{"compound": "LaGaAl", "system": "(100) film, about 13 Å thick (on the ordered crystal's own axes), with Zn for the outermost Al", "method": "vdW-DF-C09", "work function φ [eV]": 2.81}
{"compound": "PtSi", "system": "(010)-oriented slab, thickness t ≈ 7 Å", "method": "GGA-PBEsol", "work function φ [eV]": 4.95}
{"compound": "CdAu", "system": "(11-20)-oriented slab, t ≈ 8 Å, outermost Cd atoms replaced with Tl", "method": "PBE+D4", "work function φ [eV]": 4.06}
{"compound": "cubic Nb3Ta(110)", "space_group": "Fm-3m, No. 225", "system": "9.3 Å slab", "method": "GGA-PBEsol", "work function φ [eV]": 4.68}
{"compound": "hexagonal CuScSi(10-10)", "space_group": "P-62m, No. 189", "system": "5.5 Å slab", "method": "r²SCAN", "work function φ [eV]": 3.31}
{"compound": "monoclinic PdRuGe2(100)", "space_group": "P21, No. 4", "system": "14.5 Å slab", "method": "r²SCAN", "work function φ [eV]": 4.40}
{"compound": "orthorhombic Sn8AuPd(010)", "space_group": "C222, No. 21", "system": "5.9 Å slab", "method": "WC", "work function φ [eV]": 4.25}
{"compound": "NbSe2", "system": "isolated sheet", "method": "GGA-PBE", "work function φ [eV]": 5.59}
{"compound": "monoclinic Al4Ni3(110)", "space_group": "C2/m, No. 12", "system": "10.8 Å slab", "method": "rev-vdW-DF2", "work function φ [eV]": 4.47}
{"compound": "cubic BAs", "space_group": "F-43m", "system": "(110) surface, 5.1 Å film", "method": "GGA-PBEsol", "work function φ [eV]": 5.51}
{"compound": "orthorhombic NiFeB2(110)", "space_group": "Amm2, No. 38", "system": "6.2 Å slab", "method": "GGA-PBEsol", "work function φ [eV]": 5.37}
{"compound": "tetragonal Al2CuNi(110)", "space_group": "P4/mmm, No. 123", "system": "4.1 Å slab", "method": "GGA-PBE", "work function φ [eV]": 4.68}